Calculated properties

Task: estimate the r²SCAN+rVV10//rev-vdW-DF2 result for CHCCCH adsorbed on the Ir (100) facet (remark: the same calculation in rev-vdW-DF2 missed its lab check).
Answer: adsorption energy, with more negative values meaning stronger binding -5.70 eV and formation energy relative to CH4(g) and H2(g) 4.03 eV

Task: estimate the HSE06 result for In-site W in indium gallium zinc oxide (InGaZnO4) (P2/m, no. 10) (Ga and Zn ordered in rows, charge +2, spin 1/2, on the In site with 6 O at a mean 2.19 Å, about Ci symmetry, nucleus: W with 6 O at 1.92 to 2.04 Å, part of the defect and with the most spin) (remark: transition-metal guests' couplings missed their lab check; sensitive to the k-mesh; the orbital term is left out, and may be large; the isotropic part lacks core polarization; in a test radical the isotropic part was over 25% off the all-electron value).
Answer: anisotropic ¹⁸³W hyperfine coupling constant b (A∥ = a + 2b) -33.0 MHz

Task: estimate the unimolecular rate theory on r²SCAN-D4//PBE0-D3(BJ) result for gaseous Rh(Me-amd)(CO)2 (10 Pa in 100 Pa of N2, Me-amd: N,N'-dimethylacetamidinate) (remark: the same calculation in ωB97M-V missed its lab check on main-group rates).
Answer: log10 of the upper limit to the total single-step unimolecular decomposition rate in s⁻¹ at 400 °C -0.4

Q: What does LAK with a full core hole on r²SCAN geometries give for the O atom (of those within 4 Å) whose 1s level changes most at an O vacancy (charge 0) in amorphous In-Ga oxide (In:Ga = 1:1) (remark: such values missed their lab check; a learned potential made the glass; some sites may ionize in a larger cell; some sites aren't minima in HSE06; some sites include a lasting rearrangement of the glass)?
A: The average shift in the center of gravity of the O K-edge absorption spectrum relative to the same atom without the defect (32 sites) is -0.07 eV, the shift in the center of gravity of the O K-edge absorption spectrum relative to the same atom in the defect-free structure, lowest value among 32 sites is -0.59 eV, the change in centroid energy of an atom's O K-edge absorption on introducing the defect, highest of 32 sites is 0.34 eV, the standard deviation (1σ) of the O K-edge absorption centroid shift over 32 sites is 0.22 eV, the ΔE_centroid(O K-edge), defect minus pristine at the same atom, mean of 5 sites bonded to 3 Ga is -0.16 eV and the site-averaged oxygen K-edge X-ray absorption centroid shift (11 sites bonded to 2 indium and 1 gallium atoms, each referenced to the same atom without the defect) is -0.06 eV.

Q: What does r²SCAN+rVV10//rev-vdW-DF2 give for the decomposition of surface-bound NH3 to surface-bound NH2 and H on Mo(110) with 12.5 coadsorbed CO per nm² (1.12 nm² cell) (remark: not checked against measurements)?
A: The reaction energy with each species adsorbed separately is -0.35 eV.

Q: What does DD-r²SCAN give for Al-site Ga adjacent to an O monovacancy in theta-Al2O3 (in its lowest form at each charge) (remark: its two charges lie on unlike sites or axes; not checked against measurements)?
A: The (-1/-2) level relative to the valence band maximum is 8.05 eV, the ∂(ε(-1/-2) − E_VBM)/∂P is 42 meV/GPa and the rate of change with pressure of EC − ET for the (-1/-2) level is 3 meV/GPa.

Q: What does RPBE give for Mn-on-W substitution at the tetragonal-WSi2(110)/3C-SiC(111) coincidence interface, Si-terminated on the SiC side (one solute atom per 0.71 nm², matched at 4:9 surface cells, rotated by 0.2°, SiC strained by -1.7% and -2.5%) (remark: the same calculation in r2SCAN missed its lab check; an idealized interface, with no sites tried inside the SiC; includes a transfer of charge that parted faces wouldn't have)?
A: The change in Griffith work of interfacial separation per solute atom (Rice-Wang, negative if embrittling), solute on the SiC fracture surface is 1.31 eV.

Task: estimate the HSE06 result for S-site P in ordered ZnSe0.25S0.75 (P-43m, no. 215) (an ordered alloy, with the pure elements as reservoirs) (remark: not checked against measurements).
Answer: formation energy for EF in the middle of the band gap 2.03 eV, preferred defect charge q with the electron chemical potential at mid-gap -1 e, E_form at the VBM (q = 0) 2.79 eV and E_form at the VBM (q = -1) 3.55 eV

Q: What does PBEsol give for tetragonal (P42/nmc) ZrO2 co-doped with 6.25 at.% Sr and 12.5 at.% Ta (cation basis) (stress-free, one quasi-random Zr26Ta4Sr2O64 cell) (remark: not checked against measurements; the tetragonal cell is distorted, and is tetragonal only on average)?
A: The shortest cell edge in the pseudocubic setting is 5.089 Å, the intermediate pseudocubic lattice constant is 5.112 Å and the longest cell edge in the pseudocubic setting is 5.300 Å.

Q: What does r²SCAN+rVV10 give for the reaction Zn-O + H2 → Zn-H + H-O of one molecule with one Zn-O bond in amorphous ZnSnO3 (at one 2 Å bond picked for a low transition state, with the attacked Zn bonded to 4 O, and the leaving O to 1 Zn and 2 Sn at angles of 102° and 117° to the bond, in the product) (remark: a learned potential made the glass; other bonds change too; reducing the cations instead may be far more favourable)?
A: The net Bader charge of the zinc atom under attack is 1.13 e, the Bader charge q(O) of the leaving atom is -1.30 e, the net atomic charge of the molecule's attacking H from Bader analysis is -0.31 e and the net atomic charge of the transferred H from Bader analysis is 0.57 e.

Task: estimate the r²SCAN + T-matrix and Boltzmann transport result for the Fe interstitial in beta-Si3N4 (neutral, 2 unpaired electrons, 1e20 defects/cm³, averaged over directions) (remark: this method missed its lab check; leaves out scattering by the defect's spin or reorientation; may not be converged in the phonon mesh; this method makes the pure crystal's conductivity far too high; rough, as an atom is too loosely held to be harmonic).
Answer: thermal resistivity increment ΔW (300 K) 3.2 m K/kW

Q: What does LAK on r²SCAN geometries give for a Zn atom (bonded to 4 O; to 5 O without the defect; 2.38 Å from the defect) at an O vacancy (charge 0; the missing O was bonded to 1 Ga and 3 Zn; nearest metals Zn at 1.4 Å, Ga at 1.7 Å, Zn at 1.9 Å, Zn at 2.4 Å and Zn at 3.4 Å) in amorphous ternary oxide containing gallium and zinc in a mole ratio of 1 to 2 (remark: such values missed their lab check; a learned potential made the glass)?
A: The ⁶⁷Zn quadrupolar coupling constant C_Q is -26.7 MHz.

Task: estimate the RPBE//rev-vdW-DF2 result for Rh(hfac)(CO)2 adsorbed on Rh(211) precovered with 5.6 CO per nm² (1.78 nm² cell, hfac: hexafluoroacetylacetonate) (remark: the same calculation in rev-vdW-DF2 missed its lab check on clean surfaces).
Answer: adsorption energy, with more negative values meaning stronger binding 1.40 eV

Task: estimate the r²SCAN+rVV10//rev-vdW-DF2 result for SiH2I2 on Si-terminated NiSi2(111) with 15.6 Ni atoms per nm² preadsorbed (1.15 nm² cell) (remark: the same calculation in rev-vdW-DF2 missed its lab check on clean surfaces; an adsorbed state may be short-lived; it may split as it lands).
Answer: adsorption energy, with more negative values meaning stronger binding -3.08 eV

Q: What does r2SCAN give for an O atom (neighbours Ga at 1.96 Å (which has 4 O), Zn at 1.97 Å (4 O), Zn at 2.14 Å (4 O), Zn at 2.14 Å (4 O); 1.78 Å from the defect) at an O vacancy (charge +2; the missing O was bonded to 1 Ga and 3 Zn; nearest metals Ga at 1.8 Å, Zn at 2.0 Å, Zn at 2.3 Å, Zn at 2.5 Å and Ga at 2.9 Å) in amorphous In-Ga-Zn oxide (In:Ga:Zn = 1:1:4) (remark: not checked against measurements; a learned potential made the glass; without the cell's charged background, about 0.2 eV higher per unit of positive charge; with the core hole its sign may differ)?
A: The initial-state O 1s core-level binding energy shift relative to the O average in the defect-free film is 0.85 eV and the initial-state chemical shift of the O 1s XPS binding energy from the same atom's defect-free value is 1.47 eV.

Q: What does PBEsol on r²SCAN+rVV10 geometries give for the Pt(111)/w-Al0.67Sc0.33N(0001)/Pt(111) capacitor in short circuit (8 cation planes thick, ordered alloy with zigzag chains of the rarer cation, fcc Pt strained to fit the film, abrupt single-domain model, with Sc in place of all the outermost cations at its top interface) (remark: not checked against measurements; a band edge may be pinned at the Fermi level)?
A: The ΦBn(P↑) − ΦBn(P↓), averaged over both interfaces is 0.29 eV.